{"compound": "orthorhombic Hf2CuZnGe2 (hafnium copper zinc germanide)", "space_group": "Immm", "method": "DFT (r2SCAN)", "crystal density [g/cc]": 10.72, "energy relative to competing phases [meV atom⁻¹]": -21, "cohesive energy per atom [eV/atom]": 4.84, "total DOS at the Fermi energy [per eV per atom]": 0.23}
{"compound": "rhombohedral Th3ZrO8 (thorium zirconium oxide)", "space_group": "R-3m", "system": "(0001) face", "method": "DFT (r2SCAN)", "surface energy [J m-2]": 0.87}